Relaxed structures from a DFT study of interstitial Ta in Al2O3 (R-3c)

They can include metastable forms and reference structures, such as a clean host or a free molecule. Learned potentials proposed many of the starting structures, and made any amorphous part.

A periodic cell (Al76O114Ta, charge +3), relaxed in DD-r2SCAN (32.2% exact exchange):
191
Lattice="4.7188 10.8976 -4.2966 7.0782 -9.5354 -4.2966 -11.797 -1.3622 -4.2966" pbc="T T T"
O -0.723 -1.47 -11.846
O 1.633 0.109 -11.846
O -0.912 1.36 -11.846
Al 0 0 -11.08
Al 0.007 -2.749 -10.511
Al -2.385 1.368 -10.511
Al 2.377 1.381 -10.511
O -1.631 -5.328 -9.671
O -3.795 -4.071 -9.667
O 0.916 -4.085 -9.656
O 3.09 -2.852 -9.677
O -4.016 -1.251 -9.677
O 5.422 -1.251 -9.667
O 0.749 -1.25 -9.71
O -1.458 -0.025 -9.71
O -3.997 1.248 -9.656
O 0.707 1.274 -9.71
O 5.429 1.251 -9.671
O 3.079 2.836 -9.656
O -3.799 4.076 -9.671
O 0.924 4.102 -9.677
O -1.629 5.321 -9.667
O -1.616 -2.805 -9.648
O 3.236 0.004 -9.648
O -1.622 2.801 -9.648
Al -2.418 -1.364 -8.867
Al 2.389 -1.412 -8.867
Al 0.027 2.775 -8.867
Al -4.711 -5.429 -8.835
Al 0.001 -5.45 -8.834
Al 7.056 -1.365 -8.835
Al -4.721 2.723 -8.834
Al 4.718 2.726 -8.834
Al -2.347 6.794 -8.835
Al 0 0 -8.641
Al -2.356 -4.094 -8.364
Al 2.356 -4.1 -8.358
Al -4.729 0.009 -8.358
Al 4.723 0.007 -8.364
Al -2.368 4.087 -8.364
Al 2.372 4.091 -8.358
Al -4.705 -8.134 -8.326
Al 9.396 -0.008 -8.326
Al -4.692 8.141 -8.326
O -0.907 -9.535 -7.508
O -3.067 -8.275 -7.503
O -5.439 -6.692 -7.506
O -0.72 -6.703 -7.518
O -3.268 -5.444 -7.526
O 1.432 -5.439 -7.509
O -5.429 -4.199 -7.528
O -0.723 -4.207 -7.535
O 3.985 -4.169 -7.521
O -3.053 -2.598 -7.527
O 1.643 -2.593 -7.527
O 6.35 -2.602 -7.528
O -5.603 -1.367 -7.521
O 8.514 -1.365 -7.506
O 3.776 -1.345 -7.527
O -3.067 -0.127 -7.527
O 6.347 -0.108 -7.526
O -5.427 1.478 -7.509
O 4.004 1.478 -7.535
O 8.699 1.481 -7.503
O -3.282 2.729 -7.535
O 1.423 2.719 -7.527
O 6.164 2.728 -7.518
O -0.724 3.942 -7.527
O -5.446 3.974 -7.518
O 3.993 3.96 -7.509
O 8.71 3.982 -7.508
O 1.617 5.535 -7.521
O -7.805 5.552 -7.508
O -3.081 5.551 -7.526
O -5.633 6.793 -7.503
O -0.923 6.801 -7.528
O -3.076 8.056 -7.506
O -0.791 -1.271 -7.447
O 1.495 -0.05 -7.447
O -0.705 1.32 -7.447
Al -7.078 -6.802 -6.683
Al -2.355 -6.8 -6.685
Al 2.336 -6.792 -6.665
Al 0.023 -2.807 -6.702
Al -4.73 -2.739 -6.689
Al 4.736 -2.727 -6.689
Al 9.429 -2.729 -6.683
Al -7.051 1.372 -6.665
Al -2.443 1.383 -6.702
Al 2.418 1.423 -6.702
Al 7.065 1.361 -6.685
Al -4.712 5.438 -6.685
Al 4.713 5.419 -6.665
Al -0.008 5.465 -6.689
Al -2.352 9.53 -6.683
Al -0.001 0 -6.298
Al 2.343 -9.519 -6.198
Al -0.009 -5.477 -6.212
Al -4.717 -5.446 -6.219
Al 4.701 -5.427 -6.201
Al -7.051 -1.358 -6.201
Al -2.426 -1.427 -6.195
Al 2.448 -1.387 -6.195
Al 7.074 -1.362 -6.219
Al -9.416 2.73 -6.198
Al -4.739 2.745 -6.212
Al 4.747 2.731 -6.212
Al -0.024 2.813 -6.195
Al -2.358 6.807 -6.219
Al 2.349 6.785 -6.201
Al 7.071 6.789 -6.198
O 3.071 -8.05 -5.37
O 0.908 -6.809 -5.364
O -1.636 -5.565 -5.374
O 3.076 -5.553 -5.357
O 7.813 -5.534 -5.368
O -8.7 -4 -5.368
O -4.001 -3.977 -5.388
O 0.738 -3.985 -5.38
O 5.446 -3.968 -5.369
O -1.435 -2.775 -5.428
O -6.16 -2.733 -5.369
O 3.286 -2.729 -5.361
O -4.007 -1.482 -5.361
O 5.444 -1.476 -5.388
O 0.751 -1.436 -5.395
O -6.348 0.112 -5.357
O -1.62 0.067 -5.395
O 3.119 0.144 -5.428
O -8.508 1.365 -5.37
O -3.82 1.353 -5.38
O 0.867 1.368 -5.395
O 5.636 1.366 -5.374
O -6.351 2.617 -5.364
O -1.686 2.629 -5.428
O 3.081 2.631 -5.38
O -4.002 4.199 -5.374
O 0.719 4.21 -5.361
O 5.442 4.191 -5.364
O 3.27 5.44 -5.357
O -1.444 5.453 -5.388
O 0.713 6.7 -5.369
O 5.435 6.685 -5.37
O 0.885 9.534 -5.368
O 5.629 -6.777 -5.345
O -8.685 -1.487 -5.345
O 3.054 8.264 -5.345
Al 4.678 -8.13 -4.521
Al -2.393 -4.113 -4.539
Al 2.385 -4.091 -4.519
Al -9.381 0.013 -4.521
Al -4.736 -0.021 -4.519
Al 4.758 -0.015 -4.539
Al -2.366 4.128 -4.539
Al 2.35 4.111 -4.519
Al 4.701 8.116 -4.521
Al -0.022 -2.899 -4.071
Al -4.738 -2.738 -4.06
Al 4.739 -2.734 -4.06
Al 2.52 1.43 -4.071
Al -2.5 1.467 -4.071
Al -0.003 5.471 -4.06
Al 2.346 -6.802 -4.048
Al -7.064 1.369 -4.048
Al 4.717 5.432 -4.048
Ta -0.001 0 -3.809
O -0.896 -1.565 -3.263
O 1.802 0.006 -3.263
O -0.908 1.558 -3.263
O 1.628 -5.332 -3.216
O -0.942 -4.169 -3.227
O 3.803 -4.082 -3.219
O -3.122 -2.878 -3.221
O 1.621 -2.819 -3.23
O -5.437 -1.253 -3.219
O 4.053 -1.264 -3.221
O -3.253 0.005 -3.23
O -5.432 1.255 -3.216
O 4.08 1.268 -3.227
O 1.63 2.813 -3.23
O -3.139 2.9 -3.227
O -0.932 4.142 -3.221
O 3.802 4.075 -3.216
O 1.633 5.334 -3.219
Al -2.447 -1.424 -2.347
Al 2.456 -1.407 -2.347
Al -0.01 2.83 -2.347
Al 0 0 -1.35
O 0.954 -1.422 -1.014
O -1.709 -0.116 -1.014
O 0.753 1.537 -1.014

A periodic cell (Al76O114Ta, charge +1, net moment 2 μB), relaxed in DD-r2SCAN (32.2% exact exchange):
191
Lattice="4.7188 10.8976 -4.2966 7.0782 -9.5354 -4.2966 -11.797 -1.3622 -4.2966" pbc="T T T"
O -0.737 -1.483 -11.84
O 1.521 0.28 -11.82
O -0.95 1.397 -11.815
Al -0.114 0.033 -10.978
Ta 2.359 -1.362 -10.741
Al -0.086 -2.806 -10.504
Al -2.402 1.396 -10.501
Al 2.331 1.476 -10.504
O -1.648 -5.341 -9.664
O -3.825 -4.091 -9.674
O 3.197 -3.005 -9.663
O -1.685 -2.848 -9.667
O 0.517 -1.267 -9.663
O -4.006 -1.249 -9.664
O -1.508 0.039 -9.663
O 3.362 0.185 -9.663
O -4.016 1.257 -9.665
O 5.506 1.285 -9.663
O -1.642 2.844 -9.666
O 3.094 2.882 -9.667
O -3.811 4.086 -9.663
O 0.916 4.097 -9.664
O -1.628 5.333 -9.677
O 0.915 -4.104 -9.642
O 5.455 -1.241 -9.642
O 0.706 1.258 -9.642
Al -0.012 -5.46 -8.824
Al -4.719 -5.449 -8.832
Al -2.379 -1.359 -8.829
Al 7.092 -1.367 -8.824
Al -4.729 2.721 -8.827
Al -0.004 2.74 -8.824
Al 4.73 2.739 -8.829
Al -2.313 6.79 -8.833
Al -4.719 8.173 -8.719
Al 2.359 -1.363 -8.467
Al -4.726 -8.155 -8.357
Al -2.368 -4.081 -8.358
Al 2.364 -4.138 -8.353
Al -4.719 0 -8.354
Al -0.048 0.021 -8.353
Al 4.76 0.03 -8.353
Al 9.422 0.005 -8.361
Al -2.357 4.071 -8.361
Al 2.368 4.09 -8.358
O -0.917 -9.518 -7.543
O -3.08 -8.211 -7.523
O -5.444 -6.691 -7.522
O -0.717 -6.692 -7.52
O 1.445 -5.459 -7.509
O -3.279 -5.429 -7.521
O -5.442 -4.196 -7.518
O -0.727 -4.192 -7.522
O 3.997 -4.206 -7.51
O -3.087 -2.611 -7.52
O 1.648 -2.648 -7.461
O 6.352 -2.619 -7.523
O -5.631 -1.365 -7.52
O -0.923 -1.36 -7.51
O 8.512 -1.361 -7.52
O 3.827 -1.336 -7.461
O -3.088 -0.111 -7.515
O 1.601 -0.104 -7.461
O 6.364 -0.105 -7.509
O -5.448 1.454 -7.512
O -0.733 1.478 -7.509
O 4.002 1.478 -7.51
O 8.707 1.48 -7.522
O -3.277 2.714 -7.522
O 1.45 2.725 -7.523
O 6.166 2.729 -7.515
O -5.455 3.928 -7.519
O -0.719 3.966 -7.52
O 4 3.978 -7.519
O 8.701 3.99 -7.512
O -7.866 5.525 -7.523
O -3.067 5.552 -7.543
O 1.656 5.553 -7.521
O -5.723 6.626 -7.523
O -0.853 6.772 -7.523
O -2.878 8.077 -7.523
Al -7.076 -6.804 -6.684
Al -2.352 -6.758 -6.685
Al 2.363 -6.814 -6.679
Al -4.713 -2.728 -6.682
Al -0.024 -2.733 -6.671
Al 4.737 -2.741 -6.671
Al 9.387 -2.744 -6.685
Al -7.087 1.361 -6.684
Al -2.364 1.36 -6.679
Al 2.363 1.387 -6.671
Al 7.078 1.367 -6.679
Al -4.691 5.334 -6.681
Al 0.041 5.415 -6.685
Al 4.712 5.445 -6.682
Al -2.275 9.617 -6.681
Al 2.408 -9.516 -6.204
Al 4.718 -5.456 -6.207
Al -4.715 -5.447 -6.21
Al 0.007 -5.448 -6.205
Al -7.055 -1.354 -6.218
Al -2.367 -1.359 -6.207
Al 7.073 -1.356 -6.205
Al -9.442 2.727 -6.21
Al -4.728 2.671 -6.204
Al -0.004 2.717 -6.205
Al 4.724 2.728 -6.207
Al -2.247 6.778 -6.208
Al 2.358 6.806 -6.21
Al 7.073 6.786 -6.218
Al 2.359 -1.362 -6.037
O 3.096 -8.049 -5.368
O 0.92 -6.805 -5.367
O 5.632 -6.806 -5.37
O 3.083 -5.559 -5.371
O 7.797 -5.555 -5.375
O -1.632 -5.54 -5.377
O -8.681 -3.983 -5.428
O -3.991 -3.976 -5.375
O 0.717 -3.976 -5.369
O 5.439 -3.98 -5.369
O -6.156 -2.727 -5.379
O -1.449 -2.722 -5.369
O -3.993 -1.475 -5.37
O 5.443 -1.478 -5.369
O -8.727 -1.439 -5.428
O -6.353 0.106 -5.367
O -1.638 0.109 -5.371
O -3.801 1.342 -5.368
O -8.524 1.373 -5.38
O 0.917 1.366 -5.369
O 5.631 1.363 -5.371
O -6.362 2.605 -5.369
O -1.635 2.605 -5.367
O 3.085 2.615 -5.369
O -4 4.124 -5.366
O 0.736 4.183 -5.377
O 5.437 4.195 -5.37
O -1.411 5.413 -5.371
O 3.27 5.444 -5.375
O 0.73 6.693 -5.368
O 5.434 6.694 -5.379
O 3.072 8.278 -5.38
O 0.924 9.534 -5.369
O 3.278 -2.735 -5.344
O 0.71 -1.472 -5.344
O 3.088 0.12 -5.344
Al 4.72 -8.164 -4.531
Al -2.361 -4.087 -4.536
Al 2.353 -4.11 -4.536
Al -4.712 -0.006 -4.531
Al -0.018 0.016 -4.536
Al 4.741 0.006 -4.536
Al -9.444 0.051 -4.536
Al -2.354 4.069 -4.532
Al 2.359 4.087 -4.536
Al 4.676 8.142 -4.536
Al 2.358 -6.812 -4.057
Al -4.701 -2.728 -4.06
Al -0.024 -2.731 -4.056
Al 4.735 -2.741 -4.056
Al -7.067 1.373 -4.065
Al -2.36 1.362 -4.057
Al 2.364 1.385 -4.056
Al -0.002 5.439 -4.062
Al 4.706 5.434 -4.06
O 1.632 -5.339 -3.223
O -0.914 -4.088 -3.221
O 3.801 -4.091 -3.223
O -3.074 -2.838 -3.225
O 1.63 -2.845 -3.249
O 4.007 -1.252 -3.249
O -5.394 -1.239 -3.222
O -0.725 -1.247 -3.223
O -3.255 0.004 -3.215
O 1.439 0.01 -3.249
O -5.432 1.254 -3.225
O -0.722 1.255 -3.223
O 4.001 1.251 -3.223
O -3.08 2.83 -3.218
O 1.634 2.835 -3.221
O -0.915 4.082 -3.223
O 3.797 4.08 -3.225
O 1.621 5.324 -3.224
Al 2.359 -1.362 -2.555
Al -2.355 -1.369 -2.388
Al -0.001 2.731 -2.386
Al -0.02 0.016 -1.922
O 0.89 -1.389 -1.132
O -1.635 -0.105 -1.07
O 0.72 1.481 -1.082

A periodic cell (Al76O114Ta, charge +4, net moment 1 μB), relaxed in r2SCAN:
191
Lattice="4.7594 10.9914 -4.332 7.1392 -9.6175 -4.332 -11.8986 -1.3739 -4.332" pbc="T T T"
O -0.7 -1.37 -12.055
O 1.536 0.078 -12.055
O -0.837 1.291 -12.055
Al 0 0 -11.042
Al 0.031 -2.803 -10.59
Al -2.444 1.374 -10.59
Al 2.411 1.429 -10.59
O -1.64 -5.36 -9.756
O 3.113 -2.879 -9.757
O -1.615 -2.803 -9.752
O -4.05 -1.257 -9.757
O 0.742 -1.261 -9.786
O -1.463 -0.013 -9.786
O 3.235 0.003 -9.752
O 0.72 1.273 -9.786
O 5.461 1.26 -9.756
O -1.62 2.8 -9.752
O -3.822 4.099 -9.756
O 0.936 4.136 -9.757
O -3.82 -4.097 -9.747
O 0.932 -4.129 -9.733
O 5.458 -1.26 -9.747
O -4.042 1.257 -9.732
O 3.109 2.872 -9.732
O -1.638 5.356 -9.747
Al -4.751 -5.465 -8.913
Al 0.003 -5.502 -8.904
Al -2.445 -1.377 -8.938
Al 2.415 -1.429 -8.938
Al 7.108 -1.382 -8.913
Al -4.766 2.748 -8.904
Al 0.029 2.806 -8.938
Al 4.763 2.753 -8.904
Al -2.357 6.846 -8.913
Al 0 0 -8.66
Al -4.724 -8.176 -8.415
Al -2.373 -4.13 -8.433
Al 2.381 -4.139 -8.419
Al -4.775 0.007 -8.419
Al 4.763 0.01 -8.433
Al 9.442 -0.003 -8.415
Al -2.39 4.12 -8.433
Al 2.393 4.132 -8.419
Al -4.719 8.178 -8.415
O -0.943 -9.632 -7.577
O -3.091 -8.354 -7.566
O -5.478 -6.755 -7.568
O -0.727 -6.761 -7.58
O -3.295 -5.489 -7.591
O 1.445 -5.485 -7.568
O -5.475 -4.236 -7.59
O -0.729 -4.239 -7.599
O 4.024 -4.208 -7.582
O -3.07 -2.62 -7.59
O 1.654 -2.61 -7.585
O 6.405 -2.624 -7.59
O -5.656 -1.381 -7.582
O 8.588 -1.367 -7.568
O 3.803 -1.349 -7.59
O -3.088 -0.128 -7.585
O 6.401 -0.109 -7.591
O -5.473 1.491 -7.568
O 4.036 1.488 -7.599
O 8.78 1.5 -7.566
O 1.433 2.737 -7.585
O -3.307 2.751 -7.599
O 6.218 2.751 -7.58
O -5.492 4.009 -7.58
O -0.734 3.968 -7.59
O 4.028 3.994 -7.568
O 8.812 3.999 -7.577
O -7.87 5.632 -7.577
O -3.106 5.598 -7.591
O 1.632 5.588 -7.582
O -5.69 6.853 -7.566
O -0.931 6.859 -7.59
O -3.111 8.121 -7.568
O -0.792 -1.281 -7.492
O 1.505 -0.046 -7.492
O -0.713 1.326 -7.492
Al 0.022 -2.835 -6.755
Al -2.467 1.398 -6.755
Al 2.444 1.437 -6.755
Al -7.129 -6.864 -6.745
Al 2.356 -6.852 -6.724
Al -2.373 -6.847 -6.743
Al -4.769 -2.763 -6.744
Al 4.777 -2.749 -6.744
Al 9.508 -2.742 -6.745
Al -7.112 1.385 -6.724
Al 7.116 1.369 -6.743
Al -4.744 5.478 -6.743
Al -0.008 5.511 -6.744
Al 4.755 5.466 -6.724
Al -2.38 9.605 -6.745
Al 2.35 -9.606 -6.256
Al -4.753 -5.491 -6.268
Al -0.006 -5.524 -6.257
Al 4.748 -5.472 -6.251
Al -7.113 -1.377 -6.251
Al 7.131 -1.371 -6.268
Al 0 0 -6.318
Al -9.494 2.767 -6.256
Al -4.781 2.766 -6.257
Al 4.786 2.756 -6.257
Al 2.364 6.848 -6.251
Al 7.143 6.838 -6.256
Al -2.379 6.861 -6.268
Al -2.444 -1.441 -6.235
Al 2.469 -1.396 -6.235
Al -0.026 2.836 -6.235
O -1.438 -2.786 -5.454
O 3.131 0.147 -5.454
O -1.694 2.638 -5.454
O 3.086 -8.123 -5.421
O 0.916 -6.866 -5.406
O 5.684 -6.829 -5.387
O -1.648 -5.608 -5.418
O 3.109 -5.606 -5.4
O 7.887 -5.581 -5.411
O -8.777 -4.04 -5.411
O -4.03 -4.01 -5.431
O 0.747 -4.013 -5.425
O 5.497 -3.999 -5.414
O -6.212 -2.762 -5.414
O 3.316 -2.753 -5.408
O -8.756 -1.508 -5.387
O -4.043 -1.496 -5.408
O 5.487 -1.486 -5.431
O 0.761 -1.428 -5.406
O -6.41 0.111 -5.4
O -1.618 0.055 -5.406
O -8.578 1.389 -5.421
O -3.849 1.359 -5.425
O 0.856 1.373 -5.406
O 5.68 1.376 -5.418
O -6.404 2.639 -5.406
O 3.101 2.654 -5.425
O -4.032 4.231 -5.418
O 0.726 4.248 -5.408
O 5.487 4.226 -5.406
O -1.458 5.494 -5.431
O 3.3 5.495 -5.4
O 5.491 6.734 -5.42
O 0.714 6.76 -5.414
O 3.072 8.337 -5.387
O 0.889 9.621 -5.411
Al 4.703 -8.194 -4.6
Al -2.408 -4.144 -4.575
Al 2.411 -4.129 -4.562
Al -9.448 0.023 -4.6
Al -4.782 -0.024 -4.562
Al 4.792 -0.014 -4.575
Al -2.385 4.157 -4.575
Al 2.37 4.153 -4.562
Al 4.744 8.17 -4.6
Al 2.367 -6.861 -4.082
Al -0.011 -2.92 -4.098
Al -4.773 -2.761 -4.089
Al 4.777 -2.753 -4.089
Al -7.125 1.38 -4.082
Al -2.523 1.469 -4.098
Al 2.533 1.45 -4.098
Al -0.005 5.514 -4.089
Al 4.758 5.48 -4.082
Ta 0 0 -3.785
O 1.644 -2.848 -3.26
O -3.288 0 -3.26
O 1.644 2.847 -3.26
O 1.648 -5.382 -3.243
O -0.945 -4.197 -3.25
O 3.842 -4.123 -3.246
O -3.136 -2.889 -3.248
O -0.856 -1.559 -3.237
O -5.492 -1.266 -3.246
O 4.069 -1.272 -3.248
O 1.778 0.038 -3.237
O -5.485 1.263 -3.243
O 4.107 1.28 -3.25
O -0.922 1.521 -3.237
O -3.162 2.917 -3.25
O 3.836 4.118 -3.243
O -0.934 4.16 -3.248
O 1.649 5.389 -3.246
Al -2.453 -1.418 -2.361
Al 2.454 -1.415 -2.361
Al -0.002 2.833 -2.361
O 0.943 -1.433 -1.071
O -1.713 -0.101 -1.071
O 0.769 1.533 -1.071
Al 0 0 -0.592

A periodic cell (Al76O114Ta, charge +1, net moment 2 μB), relaxed in r2SCAN:
191
Lattice="4.7594 10.9914 -4.332 7.1392 -9.6175 -4.332 -11.8986 -1.3739 -4.332" pbc="T T T"
O -0.748 -1.496 -11.942
O 1.534 0.289 -11.904
O -0.959 1.409 -11.913
Al -0.118 0.03 -11.072
Ta 2.379 -1.374 -10.829
Al -0.086 -2.834 -10.587
Al -2.423 1.408 -10.585
Al 2.347 1.491 -10.587
O -3.858 -4.127 -9.753
O 3.224 -3.038 -9.756
O 0.516 -1.274 -9.756
O 3.397 0.19 -9.756
O -1.642 5.379 -9.758
O -1.663 -5.388 -9.743
O 0.922 -4.143 -9.717
O -1.7 -2.873 -9.746
O -4.041 -1.26 -9.743
O 5.505 -1.252 -9.717
O -1.523 0.04 -9.742
O -4.052 1.268 -9.744
O 0.71 1.272 -9.717
O 5.555 1.298 -9.742
O -1.656 2.87 -9.745
O 3.12 2.908 -9.746
O -3.844 4.12 -9.744
O 0.924 4.133 -9.743
Al -4.76 -5.497 -8.907
Al -0.014 -5.508 -8.898
Al -2.399 -1.371 -8.904
Al 7.155 -1.38 -8.898
Al -4.77 2.744 -8.902
Al -0.004 2.765 -8.898
Al 4.771 2.762 -8.904
Al -2.333 6.846 -8.905
Al -4.76 8.243 -8.796
Al 2.379 -1.374 -8.53
Al -4.767 -8.226 -8.423
Al 2.382 -4.175 -8.422
Al -2.388 -4.116 -8.425
Al -4.759 0 -8.42
Al -0.048 0.024 -8.422
Al 4.803 0.029 -8.422
Al 9.501 0.005 -8.429
Al -2.377 4.104 -8.429
Al 2.388 4.125 -8.425
O -0.923 -9.597 -7.61
O -3.107 -8.279 -7.585
O -5.491 -6.749 -7.585
O -0.723 -6.749 -7.582
O -3.308 -5.475 -7.583
O 1.457 -5.507 -7.569
O -5.488 -4.232 -7.58
O -0.734 -4.229 -7.583
O 4.031 -4.241 -7.574
O -3.113 -2.633 -7.581
O 6.408 -2.643 -7.583
O -5.68 -1.378 -7.581
O -0.929 -1.371 -7.574
O 8.585 -1.373 -7.582
O -3.115 -0.113 -7.576
O 6.419 -0.106 -7.569
O -5.495 1.466 -7.574
O -0.739 1.491 -7.569
O 4.036 1.489 -7.574
O 8.781 1.493 -7.584
O -3.305 2.736 -7.584
O 1.463 2.749 -7.583
O 6.218 2.753 -7.576
O -5.502 3.961 -7.581
O -0.725 4 -7.582
O 4.034 4.012 -7.581
O 8.775 4.025 -7.574
O -7.936 5.572 -7.585
O -3.091 5.597 -7.61
O 1.67 5.601 -7.583
O -5.778 6.68 -7.572
O -0.858 6.829 -7.585
O -2.897 8.143 -7.572
O 1.661 -2.672 -7.522
O 3.862 -1.347 -7.522
O 1.614 -0.103 -7.522
Al -7.137 -6.862 -6.742
Al 2.383 -6.872 -6.736
Al -2.372 -6.816 -6.742
Al -4.754 -2.752 -6.739
Al -0.025 -2.757 -6.728
Al 4.779 -2.765 -6.728
Al 9.467 -2.768 -6.742
Al -7.148 1.373 -6.742
Al -2.385 1.371 -6.736
Al 2.383 1.399 -6.728
Al 7.139 1.379 -6.736
Al -4.728 5.379 -6.74
Al 0.042 5.461 -6.742
Al 4.752 5.492 -6.739
Al -2.295 9.704 -6.74
Al 2.43 -9.598 -6.253
Al -4.756 -5.494 -6.26
Al 0.008 -5.495 -6.253
Al 4.759 -5.503 -6.256
Al -7.115 -1.365 -6.267
Al -2.387 -1.37 -6.256
Al 7.133 -1.367 -6.253
Al -4.769 2.693 -6.253
Al -0.004 2.74 -6.253
Al -9.524 2.75 -6.26
Al 4.765 2.752 -6.256
Al -2.263 6.839 -6.255
Al 7.134 6.844 -6.267
Al 2.379 6.865 -6.26
Al 2.379 -1.374 -6.079
O -8.754 -4.019 -5.473
O -8.801 -1.45 -5.473
O 3.123 -8.118 -5.412
O 0.928 -6.863 -5.411
O 5.682 -6.865 -5.414
O -1.646 -5.588 -5.421
O 3.11 -5.607 -5.415
O 7.864 -5.603 -5.419
O -4.026 -4.01 -5.419
O 0.723 -4.01 -5.413
O 5.486 -4.014 -5.414
O -6.211 -2.751 -5.421
O 3.307 -2.759 -5.387
O -1.461 -2.745 -5.414
O -4.028 -1.489 -5.414
O 0.716 -1.485 -5.387
O 5.49 -1.491 -5.413
O -6.407 0.107 -5.412
O -1.652 0.11 -5.415
O 3.115 0.122 -5.387
O -8.598 1.385 -5.426
O -3.833 1.353 -5.412
O 0.925 1.378 -5.413
O 5.68 1.375 -5.415
O -6.418 2.627 -5.413
O -1.649 2.627 -5.411
O 3.112 2.637 -5.414
O -4.034 4.157 -5.41
O 0.742 4.219 -5.421
O 5.483 4.232 -5.414
O -1.423 5.46 -5.414
O 3.299 5.49 -5.419
O 0.737 6.75 -5.411
O 5.482 6.754 -5.421
O 3.098 8.349 -5.426
O 0.933 9.616 -5.413
Al 4.76 -8.234 -4.57
Al -2.381 -4.122 -4.575
Al 2.373 -4.146 -4.575
Al -4.752 -0.006 -4.57
Al -0.018 0.017 -4.575
Al 4.782 0.006 -4.575
Al -9.523 0.053 -4.573
Al -2.374 4.103 -4.572
Al 2.379 4.122 -4.575
Al 4.714 8.214 -4.573
Al 2.379 -6.871 -4.088
Al -4.741 -2.751 -4.091
Al -0.024 -2.755 -4.088
Al 4.776 -2.765 -4.088
Al -7.127 1.386 -4.097
Al -2.381 1.374 -4.088
Al 2.385 1.398 -4.088
Al -0.002 5.486 -4.093
Al 4.746 5.481 -4.091
O 3.833 -4.126 -3.25
O -3.1 -2.862 -3.253
O 1.643 -2.87 -3.276
O -0.732 -1.257 -3.25
O 4.042 -1.263 -3.276
O 1.451 0.011 -3.276
O -5.478 1.266 -3.252
O 4.035 1.261 -3.25
O 3.83 4.115 -3.253
O 1.635 5.369 -3.251
O 1.646 -5.385 -3.249
O -0.922 -4.123 -3.248
O -5.441 -1.249 -3.249
O -3.283 0.005 -3.242
O -0.728 1.266 -3.249
O -3.106 2.855 -3.244
O 1.648 2.859 -3.248
O -0.924 4.117 -3.249
Al 2.379 -1.374 -2.584
Al -2.375 -1.381 -2.41
Al -0.001 2.755 -2.407
Al -0.021 0.017 -1.935
O 0.896 -1.401 -1.141
O -1.65 -0.106 -1.08
O 0.727 1.492 -1.089
